B1 scandium antimonide, neutral antimony vacancy, periodic cell with 32 atoms | PBE | density of states within about 0.4 eV of the Fermi level 0.328 states/eV per atom
Si₃C (P-4m2, no. 115) | r2SCAN | density of states within about 0.4 eV of the Fermi level 0.091 states/eV per atom
3R-calcium disilicide (R-3m, no. 166) | r2SCAN | density of states within about 0.4 eV of the Fermi level 0.251 states/eV per atom
α-yttrium dicarbide, calcium on the yttrium site, site fraction 1/8 | PBEsol | density of states within about 0.4 eV of the Fermi level 0.239 states/eV per atom